DFT results

Task: estimate the DFT-PBE result for KAlSbCl7 (Cc).
Answer: V/N 37 A^3/atom